DFT results

cubic LaBi(100)/orthorhombic SrCO$_3$(101); r²SCAN+rVV10 with HSE06 band edges (remark: this method failed a lab check: a barrier's change between two metals on one substrate); n-type Schottky barrier 1.84 eV; p-type Schottky barrier 4.56 eV
P4/mmm TiAlN2(001) [rock salt (100)] on Pn-3m Cu2O(110); r²SCAN+rVV10 with HSE06 band edges (remark: this method failed a lab check: a barrier's change between two metals on one substrate); n-type Schottky barrier 0.459 eV; p-type Schottky barrier 1.49 eV